Computed values

Within optB86b-vdW, the (001) surface of AuCu$_2$ (#141) (film 11.5 angstroms in thickness) is found to have a density of electronic states g(E) within roughly 0.2 eV on either side of the Fermi level of 0.269 states/eV per atom.
Within HSEsol, the (11-20) surface of Au3Zn (P-6m2) (7.3 Å film) is found to have a density of electronic states g(E) within roughly 0.2 eV on either side of the Fermi level of 0.259 states/eV per atom.
Within GGA-PBEsol, the (11$\bar{2}$0) surface of Zr$_2$ZnN (#166) (film 4.9 angstroms in thickness) is found to have a density of electronic states g(E) within roughly 0.2 eV on either side of the Fermi level of 0.644 states/eV per atom.
Within GGA-PBEsol, the (100) surface plane of Cu2DySi2 (I4/mmm, no. 139) (3.9 Å film) (remark: doubtful) is found to have a density of electronic states g(E) within roughly 0.2 eV on either side of the Fermi level of 1.806 states/eV per atom.
The (110) surface of Ti$_2$PdCu$_2$ (#129) (film 4.5 angstroms in thickness) was studied in HSE, where its density of electronic states g(E) within roughly 0.2 eV on either side of the Fermi level equals 0.562 states/eV per atom.
Within GGA-PBEsol, V$_3$Mo$_2$Cr$_4$ (#164) is found to have a density of electronic states g(E) within roughly 0.2 eV on either side of the Fermi level of 0.564 states/eV per atom.
The (100) surface of Mn$_3$Ga$_2$Al (#65) (film 3.8 angstroms in thickness) was studied in GGA-PBEsol, where its density of electronic states g(E) within roughly 0.2 eV on either side of the Fermi level equals 1.262 states/eV per atom, its electron spin polarization in an energy window around E$_F$ equals -57.95 % and its maximum local spin moment equals 3.124 μB.
Within BEEF-vdW, the (110) surface of NbNi (P4/mmm) (13.4 Å film) is found to have a density of electronic states g(E) within roughly 0.2 eV on either side of the Fermi level of 1.059 states/eV per atom.
Within r²SCAN+rVV10, the (100) surface of W$_2$Mo$_8$Cr (#12) (film 7.6 angstroms in thickness) is found to have a density of electronic states g(E) within roughly 0.2 eV on either side of the Fermi level of 0.878 states/eV per atom.
The (101) surface of Rh$_5$Cu (#123) (film 5.2 angstroms in thickness) was studied in GGA-PBEsol, where its density of electronic states g(E) within roughly 0.2 eV on either side of the Fermi level equals 1.842 states/eV per atom.
Within LDA, the (11$\bar{2}$0) surface of anti-CdCl2-type Y$_2$C (film 8.9 angstroms in thickness) is found to have a density of electronic states g(E) within roughly 0.2 eV on either side of the Fermi level of 0.951 states/eV per atom.
The (010) surface of Cr$_4$Ni (#69) (film 3.9 angstroms in thickness) was studied in r²SCAN, where its density of electronic states g(E) within roughly 0.2 eV on either side of the Fermi level equals 0.975 states/eV per atom.
The (11$\bar{2}$0) surface of YZrCu$_2$Ga$_2$ (#187) (film 4.2 angstroms in thickness) was studied in r²SCAN, where its density of electronic states g(E) within roughly 0.2 eV on either side of the Fermi level equals 1.143 states/eV per atom.
A (101) film of Zr3Fe2Au (about 9 Å thick (on the ordered crystal's own axes), with Mn for the outermost Fe) was studied in r²SCAN, where its density of electronic states g(E) within roughly 0.2 eV on either side of the Fermi level equals 0.810 states/eV per atom, its electron spin polarization in an energy window around E$_F$ equals 14.62 % and its maximum local spin moment equals 4.225 μB.
The (110) surface of AgCu7 (P4/mmm) (5.5 Å film) was studied in HSE (remark: doubtful), where its density of electronic states g(E) within roughly 0.2 eV on either side of the Fermi level equals 0.249 states/eV per atom.
Hf$_6$GaSb$_2$ (#189) was studied in r²SCAN+D3(BJ)-ATM, where its density of electronic states g(E) within roughly 0.2 eV on either side of the Fermi level equals 0.304 states/eV per atom.
The (001) surface of TbNiAl2 (Cmcm) (6.8 Å film) was studied in PBEsol+U+SOC, where its density of electronic states g(E) within roughly 0.2 eV on either side of the Fermi level equals 0.808 states/eV per atom, its maximum local spin moment equals 5.932 μB and its max. abs. orbital moment on a single atom equals 1.391 μB.
Within MS-PBEl, the (100) surface of BaLaBi (I4/mmm) (9.9 Å film) is found to have a density of electronic states g(E) within roughly 0.2 eV on either side of the Fermi level of 1.158 states/eV per atom.
Within GGA-PBEsol, the (100) surface of Ni$_4$Au$_2$Sn$_7$ (#12) (film 13.2 angstroms in thickness) is found to have a density of electronic states g(E) within roughly 0.2 eV on either side of the Fermi level of 0.463 states/eV per atom.
Within GGA-PBEsol, the (101) surface plane of Cu3SmBa2O6 (P4/mmm, no. 123) (3.7 Å film) is found to have a density of electronic states g(E) within roughly 0.2 eV on either side of the Fermi level of 1.041 states/eV per atom, an electron spin polarization in an energy window around E$_F$ of 15.99 % and a maximum local spin moment of 4.915 μB.
The (100) surface of PtAu (#65) (film 5.6 angstroms in thickness) was studied in WC (remark: doubtful), where its density of electronic states g(E) within roughly 0.2 eV on either side of the Fermi level equals 0.765 states/eV per atom.
Within HISS, a (111) slab of CmPd$_3$ (approx. 7 Å thick, with Pb on the outermost Cm sites) (remark: doubtful) is found to have a density of electronic states g(E) within roughly 0.2 eV on either side of the Fermi level of 0.293 states/eV per atom.
Within HSE06+D3(BJ), a 2D sheet of VSiTe (#129) (3-layer) is found to have a density of electronic states g(E) within roughly 0.2 eV on either side of the Fermi level of 0.399 states/eV per atom.
The (11$\bar{2}$0) surface of BaCu (#166) (film 8.7 angstroms in thickness) was studied in r²SCAN, where its density of electronic states g(E) within roughly 0.2 eV on either side of the Fermi level equals 0.679 states/eV per atom.
Within optPBE-vdW, the (100) surface of Ti$_2$W$_2$CN (#119) (film 4.2 angstroms in thickness) is found to have a density of electronic states g(E) within roughly 0.2 eV on either side of the Fermi level of 0.718 states/eV per atom.
Within r²SCAN+rVV10, the (010) surface of Ca$_2$NiCuSn$_4$ (#38) (film 4.4 angstroms in thickness) is found to have a density of electronic states g(E) within roughly 0.2 eV on either side of the Fermi level of 0.512 states/eV per atom.
Within HSE03, the (10$\bar{1}$0) surface of Pd$_6$Ge$_2$As (#189) (film 5.9 angstroms in thickness) is found to have a density of electronic states g(E) within roughly 0.2 eV on either side of the Fermi level of 0.360 states/eV per atom.
The (100) surface of ThPt$_2$B$_2$C (#139) (film 5.7 angstroms in thickness) was studied in HSE, where its density of electronic states g(E) within roughly 0.2 eV on either side of the Fermi level equals 0.393 states/eV per atom.
Within GGA-PBEsol, the (10$\bar{1}$0) surface of Ti$_3$Ru$_2$Sn$_3$ (#189) (film 18.8 angstroms in thickness) is found to have a density of electronic states g(E) within roughly 0.2 eV on either side of the Fermi level of 0.618 states/eV per atom.
Within HISS+SOC, a (001) slab of ScNbGe (thickness ≈ 7 Å, indices referred to the ordered cell, Sb substituted for the outermost Sc) (remark: doubtful) is found to have a density of electronic states g(E) within roughly 0.2 eV on either side of the Fermi level of 0.279 states/eV per atom.
The (0001) surface of Mg6In8Ga (R-3) (12.2 Å film) was studied in WC (remark: doubtful), where its density of electronic states g(E) within roughly 0.2 eV on either side of the Fermi level equals 0.353 states/eV per atom.
The (010) surface of Sr$_2$Ga$_2$Al (#12) (film 4.6 angstroms in thickness) was studied in SOGGA (remark: doubtful), where its density of electronic states g(E) within roughly 0.2 eV on either side of the Fermi level equals 0.598 states/eV per atom.